A neutral strontium interstitial (Sr_i) in SrCu in Pnma, No. 62 (32 atoms per supercell) was studied in PBEsol, where its DOS within ~0.4 eV of EF equals 0.586 states/eV per atom.
Within HSE12, CaAu3Zn3(0001) in P63/m, No. 176 (8.4-Å-thick slab) is found to have an electron work function of 3.57 eV.
Co2Pt4Ni3 in C2/m was studied in r2SCAN, where its total magnetic moment per atom equals 0.88 μB/atom.
Pt3Zn2(110) in P4/mmm, No. 123 (7.9-Å-thick slab) was studied in PBEsol, where its surface energy equals 1.96 J/m2.
A (0001) film of Rh2Co (about 13 Å thick ({111} on the underlying cubic axes), with Ag for the outermost Rh) was studied in HSE06, where its DOS within ~0.2 eV of EF equals 0.526 states/eV per atom, its spin polarization around the Fermi energy equals -44.63 % and its maximum site-projected spin moment equals 2.198 μB.
Ca2ZnNAs(010) in P21/m, No. 11 (5.7-Å-thick slab) was studied in r2SCAN, where its surface energy equals 1.14 J/m2.
Within r2SCAN, P substituting for Sb in Ga3As2Sb in P-4m2 (1 in 4) is found to have a length of lattice vector a of 4.081 Å, a unit-cell parameter c of 17.28 Å, a mean dopant-site bond length (CN = 4) of 2.394 Å and a relative change in mean atomic volume of -3.058 %.
Within MACE-MPA-0 (machine-learned potential), a neutral missing antimony atom (V_Sb) (next to 2 Fe and 8 Ti) in Ti10FeSb5 in C2, No. 5 (pure-element reservoirs, 32-atom supercell) is found to have an E_form of 2.88 eV.
Ga substituting for Ni (next to 4 B, 6 Co, 1 Fe and 4 Ni) in FeCo4Ni3B4 in Amm2 (1 in 9) was studied in HSE06 (remark: doubtful: the cells may be in different spin or electronic states, so their differences needn't come from the stated change), where its DOS within ~0.4 eV of EF equals 0.207 states/eV per atom, its spin polarization around the Fermi energy equals -9.24 % and its total spin magnetic moment of the cell equals 26.72 μB.
Rh3Ru5 in P2/m, No. 10 was studied in PBEsol+DMFT, where its largest local d moment surviving at long times in the paramagnet equals 0.142 μB, its largest instantaneous d-shell magnetic moment equals 1.614 μB and its effective mass enhancement equals 1.218.
Within sX-LDA, Ga3AlP3Sb(11-20) in R3m, No. 160 (7.9-Å-thick slab) is found to have a calculated E_gap of 1.28 eV.
Within LDA, IrIn2O6(001) in P42/mnm, No. 136 (9.8-Å-thick slab) is found to have a DOS within ~0.2 eV of EF of 0.754 states/eV per atom and a maximum site-projected spin moment of 0.001 μB.